- zinc-blende gallium monoarsenide, vacant gallium site complexed with substitutional selenium on the arsenic site (Va_Ga–Se_As), charge 0, spin 1, about Cs symmetry, nucleus: As with 4 Ga at 2.45 to 2.48 Å, 4.09 Å from the atom with the most spin, mean of 2 alike: r²SCAN on HSE06 geometries (remark: the ground state is unsure; the isotropic part lacks core polarization; in a test radical the isotropic part was over 25% off the all-electron value) ⁷⁵As isotropic hfcc 15.5 MHz, ⁷⁵As dipolar hyperfine coupling A_dip (A∥ = A_iso + 2A_dip) 8.53 MHz
- 4H-carborundum, substitutional beryllium on the silicon site complexed with substitutional boron on the silicon site (Be_Si–B_Si), 4H polytype, charge -1, C1 symmetry, local vibrational mode: the highest of 3, mainly a stretch of C-B: DFT (r2SCAN) (remark: may lie within the host's longitudinal optical band) kinetic energy distribution (KED) fraction for the B atom in the defect 0.43, fraction of the mode's kinetic energy on a C atom 1.60 Å from the defect's B atom 0.38, fraction of the mode's kinetic energy on a C atom 1.72 Å from the defect's B atom 0.04, fraction of the mode's kinetic energy on a C atom 1.71 Å from the defect's B atom 0.03, vibration angle of the defect's B atom with respect to the c-axis 62 deg
- uncovered Nb(100) substrate, recoil ejection of Nb from the surface, kick along the outward normal to the outermost Nb, 9 Nb-Nb bonds to the surface, 0.87 nm² cell at 0 K: r²SCAN molecular dynamics (remark: this method missed its lab check on differences between elements' cohesive energies; from the kinematics of one elastic head-on hit from behind, so not a sputtering threshold) He ion energy at which the maximum energy transfer equals the threshold recoil energy 46.8 eV, Ne ion energy at which the maximum energy transfer equals the threshold recoil energy 12.6 eV, Ar ion energy at which the maximum energy transfer equals the threshold recoil energy 8.82 eV, Kr ion energy at which the maximum energy transfer equals the threshold recoil energy 7.44 eV, Xe ion energy at which the maximum energy transfer equals the threshold recoil energy 7.64 eV, incident e⁻ energy at the onset of ejection by direct momentum transfer 252 keV
- elementary step CH3OH* ⟶ CH3O* + H* on a Ru(10-15) surface precovered with 4-isopropyltoluene at 0.6 nm⁻², 1.69 nm² cell, cymene: p-cymene: rev-vdW-DF2 (remark: this method missed its lab check on clean surfaces' barriers; the search may have missed a lower arrangement of the layer; the clean surface's cell may differ in width) transition-state energy relative to that on the clean surface, both referenced to the gas phase 0.21 eV